## CaOs2O6 (space group No. 62)
r2SCAN results
largest atomic moment: 1.01 μB
magnetisation: 0.00 T

## CsAlTe2 (space group No. 15)
r2SCAN+rVV10 results
density: 4.31 g/cm³
energy above competing phases: -94 meV/atom
cohesive energy: 3.38 eV/atom

## Ca3RhBi3 (space group No. 11)
r2SCAN+rVV10 results
density: 6.79 g/cm³
energy above competing phases: 62 meV/atom
cohesive energy: 3.65 eV/atom
states at Fermi level: 0.39 per eV per atom

## Ni2Sc2O5 (space group No. 36)
r2SCAN+U results
calculated band gap: 3.17 eV

## TaNb2Se5 (space group No. 11)
r2SCAN+rVV10 results
density: 7.44 g/cm³
energy above competing phases: -6 meV/atom
cohesive energy: 5.44 eV/atom
states at Fermi level: 0.37 per eV per atom

## K3LiMg2Mn2Zn7P8Te (space group No. 8)
r2SCAN results
shear modulus: 32 GPa
Young's modulus: 78 GPa

## Ca3SbP (space group No. 161)
HSE06 results
calculated least direct gap: 2.00 eV

## CuTiS2 (space group Pmn21)
r2SCAN+rVV10 results
volume: 16.1 Å³/atom

## Mg3MoN4 (space group No. 2), (10-1) surface
PBEsol results
surface energy: 0.96 J/m2

## MnFeO3 (space group No. 9)
r2SCANh results
remark: the magnetic order is undecided
net magnetic moment: 0.00 μB/atom

## VAsO5 (space group No. 1)
r2SCAN results
energy above competing phases: 291 meV/atom

## HgInSe (space group R-3m)
G₀W₀@HSE06 with spin-orbit coupling results
inversion energy by G0W0 (negative if inverted): 1.25 eV
margin of the class by G0W0: 1.25 eV
lasting inversion energy by G0W0: 1.25 eV

## CuO (space group No. 127)
r2SCAN+U results
lead of the best altermagnetic order over the best other: -2.7 meV per magnetic atom

## CrTa17N9 (space group Cm)
r2SCAN results
formation energy: -0.89 eV/atom

## In2MoO6 (space group No. 13)
r2SCAN results
density: 6.42 g/cm³
energy above competing phases: 54 meV/atom
cohesive energy: 4.97 eV/atom

## SmCrCoSi2 (space group No. 129), double counting: fixed, bands: pbesol, kelvin: 600
PBEsol+DMFT at 600 K with a fixed double counting, paramagnetic results
remark: 4f levels left out; 4f moments left out
paramagnet's gap by DMFT: 0.0 eV
lasting local moment by DMFT: 2.63 μB
instantaneous local moment by DMFT: 3.17 μB

## Ir2VO7 (space group No. 9)
r2SCAN+rVV10 results
net magnetic moment: 0.00 μB/atom

## zincblende BeS (space group No. 216)
r2SCAN results
bulk modulus: 97 GPa
experiment: bulk modulus 105 GPa

## CoFe3In3HfO12 (space group No. 186)
r2SCAN+U results
remark: the magnetic order is undecided
net magnetic moment: 0.00 μB/atom

## Mg3Ga2O4 (space group No. 11)
r2SCAN results
density: 4.61 g/cm³
energy above competing phases: 57 meV/atom
cohesive energy: 4.79 eV/atom
states at Fermi level: 0.05 per eV per atom

## CsTe3I (space group C2)
r2SCAN results
net magnetic moment: 0.00 μB/atom

## KClO3 (space group No. 156)
r2SCAN results
electronic permittivity by r2SCAN: 2.21

## Pa2GeTe (space group R-3m)
HSE06 results
calculated band gap: 0.00 eV

## Be4SnS4 (space group No. 156)
r2SCAN+rVV10 results
volume: 15.9 Å³/atom